Computed values

cubic MgPdAgIn (space group #216) by HSE06 hybrid DFT => bulk modulus B 95 GPa